Computed values

Q: What does DFT-r2SCAN give for an O atom (bonded to 1 In and 3 Ga; 2.39 Å from the defect) at an O vacancy (charge +2; the missing O was bonded to 2 In and 2 Ga; nearest metals Ga at 2.0 Å, Ga at 2.3 Å, In at 2.5 Å, In at 2.5 Å and Ga at 3.0 Å) in amorphous InGaZnO4 (cooled at 3 K/ps) (remark: such values missed their lab check; a learned potential made the glass)?
A: The C_Q (e²qQ/h) of ¹⁷O is 3.10 MHz and the electric field gradient asymmetry parameter is 0.47.